Simulation summary

monoclinic Na2ThAg2Se4 in C2/m, no. 12, (001) slab, 13.9 Å thin film by HSE06 -> mean nearest-neighbour (NN) spacing 2.768 angstrom, slab thickness between the outermost nuclei 11.81 angstrom, minimum interatomic distance 2.604 angstrom
BaSnBi2, (001) film, about 9 Å thick (on the ordered crystal's own axes), with P for the outermost Bi by PBEsol -> mean nearest-neighbour (NN) spacing 2.876 angstrom, nearest-neighbor distance between a substituted site and the rest of the film 2.709 angstrom
hexagonal HfNiGa in P-62m, no. 189, (10-10) slab, 11.8 Å thin film by r2SCAN -> mean nearest-neighbour (NN) spacing 2.530 angstrom, slab thickness between the outermost nuclei 10.35 angstrom, minimum interatomic distance 2.443 angstrom
trigonal NiCu5 in P-3m1, no. 164, (10-10) slab, 6.5 Å thin film by r2SCAN -> mean nearest-neighbour (NN) spacing 2.445 angstrom, slab thickness between the outermost nuclei 5.682 angstrom, minimum interatomic distance 2.410 angstrom
orthorhombic LaSc2Ga4 in Immm, no. 71, (100) slab, 8.1 Å thin film by r2SCAN -> mean nearest-neighbour (NN) spacing 2.678 angstrom, slab thickness between the outermost nuclei 6.599 angstrom, minimum interatomic distance 2.410 angstrom
orthorhombic Sc2BiSbO8 in Cmmm, no. 65, (100) slab, 10.0 Å thin film by r2SCAN -> mean nearest-neighbour (NN) spacing 1.982 angstrom, slab thickness between the outermost nuclei 9.312 angstrom, minimum interatomic distance 1.885 angstrom
monoclinic NbMo5 in C2/m, no. 12, (010) slab, 4.5 Å thin film by r2SCAN -> mean nearest-neighbour (NN) spacing 2.555 angstrom, slab thickness between the outermost nuclei 2.312 angstrom, minimum interatomic distance 2.516 angstrom
Ti2Pt, (100) slab, thickness of about 8 Å, with substitution of the outermost Pt by Cu by PBEsol -> mean nearest-neighbour (NN) spacing 2.649 angstrom, z_max − z_min of the atomic positions 6.119 angstrom, nearest-neighbor distance between a substituted site and the rest of the film 2.623 angstrom
cubic NiSb2 in Pa-3, no. 205, (001) slab, 12.4 Å thin film by r2SCAN -> mean nearest-neighbour (NN) spacing 2.522 angstrom, slab thickness between the outermost nuclei 10.32 angstrom, minimum interatomic distance 2.482 angstrom
rhombohedral IrNiSi4 in R-3m, no. 166, (11-20) slab, 7.8 Å thin film by r2SCAN -> mean nearest-neighbour (NN) spacing 2.360 angstrom, slab thickness between the outermost nuclei 6.004 angstrom, minimum interatomic distance 2.312 angstrom
orthorhombic CV2 in Pbcn, no. 60, (110) slab, 7.1 Å thin film by r2SCAN -> mean nearest-neighbour (NN) spacing 1.946 angstrom, slab thickness between the outermost nuclei 5.847 angstrom, minimum interatomic distance 1.892 angstrom
orthorhombic Nb2CuSi2 in Immm, no. 71, (100) slab, 5.5 Å thin film by r2SCAN -> mean nearest-neighbour (NN) spacing 2.439 angstrom, slab thickness between the outermost nuclei 3.876 angstrom, minimum interatomic distance 2.298 angstrom
tetragonal Ni5GeS2 in I4/mmm, no. 139, two-dimensional structure, 1L nanosheet by r2SCAN+rVV10 -> mean nearest-neighbour (NN) spacing 2.265 angstrom, z_max − z_min of the atomic positions 6.135 angstrom, cell length a 3.527 angstrom
orthorhombic RuCo5Al6 in Cmmm, no. 65, (010) slab, 12.1 Å thin film by r2SCAN -> mean nearest-neighbour (NN) spacing 2.437 angstrom, slab thickness between the outermost nuclei 10.25 angstrom, minimum interatomic distance 2.386 angstrom
rhombohedral CsTbS2 in R-3m, no. 166, (11-20) slab, 6.1 Å thin film by PBEsol -> mean nearest-neighbour (NN) spacing 2.842 angstrom, slab thickness between the outermost nuclei 4.815 angstrom, minimum interatomic distance 2.588 angstrom
tetragonal MnPd4Al5 in P4/mmm, no. 123, (110) slab, 8.5 Å thin film by PBEsol -> mean nearest-neighbour (NN) spacing 2.549 angstrom, slab thickness between the outermost nuclei 6.599 angstrom, minimum interatomic distance 2.467 angstrom
Cr3Co, (001) slab, parent-cubic {110} orientation, thickness of about 8 Å, with replacement of the outermost cobalt by nickel by PBEsol (remark: doubtful) -> mean nearest-neighbour (NN) spacing 2.370 angstrom, z_max − z_min of the atomic positions 6.012 angstrom, nearest-neighbor distance between a substituted site and the rest of the film 2.384 angstrom
CdI2-type SiS2 in P-3m1, sheet, 1 layer by HSE06+D3 -> mean nearest-neighbour (NN) spacing 2.290 angstrom, z_max − z_min of the atomic positions 2.608 angstrom, cell length a 3.260 angstrom
trigonal NbV5 in P-3m1, no. 164, (10-10) slab, 14.8 Å thin film by r2SCAN -> mean nearest-neighbour (NN) spacing 2.484 angstrom, slab thickness between the outermost nuclei 13.37 angstrom, minimum interatomic distance 2.223 angstrom
orthorhombic FeCoPI in Pmm2, no. 25, two-dimensional structure, 1L nanosheet by r2SCAN+rVV10 -> mean nearest-neighbour (NN) spacing 2.226 angstrom, z_max − z_min of the atomic positions 2.688 angstrom, cell length a 3.692 angstrom, unit cell dimension b 3.755 angstrom
orthorhombic Ag2GeS3 in Imm2, no. 44, (100) slab, 7.6 Å thin film by HSE06 -> mean nearest-neighbour (NN) spacing 2.276 angstrom, slab thickness between the outermost nuclei 6.482 angstrom, minimum interatomic distance 2.119 angstrom
monoclinic VB3 in C2/m, no. 12, (001) slab, 11.0 Å thin film by r2SCAN -> mean nearest-neighbour (NN) spacing 1.836 angstrom, slab thickness between the outermost nuclei 9.344 angstrom, minimum interatomic distance 1.699 angstrom
tetragonal ScCoC2 in P4/nmm, no. 129, (100) slab, 8.3 Å thin film by r2SCAN -> mean nearest-neighbour (NN) spacing 1.740 angstrom, slab thickness between the outermost nuclei 6.745 angstrom, minimum interatomic distance 1.334 angstrom
Sc6Ru5Ag in Immm, (001) surface, 6.7 Å film by r2SCAN -> mean nearest-neighbour (NN) spacing 2.750 angstrom, slab thickness between the outermost nuclei 4.709 angstrom, minimum interatomic distance 2.692 angstrom
orthorhombic Pt4Pd5Zn in Pmmm, no. 47, (110) slab, 6.7 Å thin film by r2SCAN -> mean nearest-neighbour (NN) spacing 2.708 angstrom, slab thickness between the outermost nuclei 4.757 angstrom, minimum interatomic distance 2.685 angstrom
tetragonal BeZn3Te4 in I-42m, no. 121, (100) slab, 8.9 Å thin film by HSE06 -> mean nearest-neighbour (NN) spacing 2.476 angstrom, slab thickness between the outermost nuclei 9.579 angstrom, minimum interatomic distance 2.378 angstrom
orthorhombic BaScAuS3 in Cmcm, no. 63, (110) slab, 3.8 Å thin film by PBEsol -> mean nearest-neighbour (NN) spacing 2.470 angstrom, slab thickness between the outermost nuclei 3.346 angstrom, minimum interatomic distance 2.278 angstrom
Hf2CoNi6 in C2/m, (001) surface, 5.9 Å film by r2SCAN -> mean nearest-neighbour (NN) spacing 2.454 angstrom, slab thickness between the outermost nuclei 4.053 angstrom, minimum interatomic distance 2.322 angstrom
Ca3Zn2As4 in C2/m, (010) surface, 8.2 Å film by r2SCAN -> mean nearest-neighbour (NN) spacing 2.586 angstrom, slab thickness between the outermost nuclei 6.568 angstrom, minimum interatomic distance 2.383 angstrom
monoclinic Ga4SiO8 in C2/m, no. 12, (001) slab, 15.1 Å thin film by HSE06 -> mean nearest-neighbour (NN) spacing 1.817 angstrom, slab thickness between the outermost nuclei 14.39 angstrom, minimum interatomic distance 1.725 angstrom
rhombohedral Mg4AuZn3 in R-3m, no. 166, (10-10) slab, 5.3 Å thin film by r2SCAN -> mean nearest-neighbour (NN) spacing 2.750 angstrom, slab thickness between the outermost nuclei 3.985 angstrom, minimum interatomic distance 2.707 angstrom
tetragonal FePt5Zn4 in P4/mmm, no. 123, (110) slab, 7.9 Å thin film by r2SCAN -> mean nearest-neighbour (NN) spacing 2.609 angstrom, slab thickness between the outermost nuclei 6.296 angstrom, minimum interatomic distance 2.571 angstrom